non-crystalline InGaZnO$_4$, Zn atom (bonded to 4 O; 3.09 Å from the defect) at interstitial H (charge +1; as a hydroxyl; nearest metals Ga at 2.4 Å, Zn at 2.6 Å, Ga at 2.6 Å, Ga at 3.1 Å and Zn at 3.1 Å) by LAK on r2SCAN geometries (remark: such values missed their lab check; a learned potential made the glass) -> quadrupole coupling C_Q of ⁶⁷Zn -18.0 MHz